Simulation summary

At the PBEsol level, niobium on the molybdenum site (NbMo) in MoP (space group P3m1, #156) (+1.2% (0001) epitaxial strain, dopant fraction 1/18) shows a lattice parameter a of 3.248 Å, a lattice parameter c of 3.160 Å, an average nearest-neighbor distance at the 6-coordinate dopant site of 2.476 Å and a change in cell volume per atom of 0.330 %. According to PBEsol, Pt4KCsSe6 (space group R3m, #160) has a compression modulus of 27 GPa. At the PBE+D3(BJ) level, Al3PAsSb (space group Imm2, #44) (remark: doubtful: it includes the strain energy of another functional's geometry) shows an E_f of -0.33 eV/atom. At the PBEsol level, a neutral vacant sulfur site (VS) (6-fold site) in HfBaS3 (space group I4/mcm, #140) (30-atom supercell) (remark: doubtful: the moment doesn't fit the electron count, so bands are partly filled on this k-mesh) shows a theoretical largest energy gap near the Fermi level of 1.206 eV and a theoretical HOMO-LUMO energy gap ΔEHL of 0.000 eV.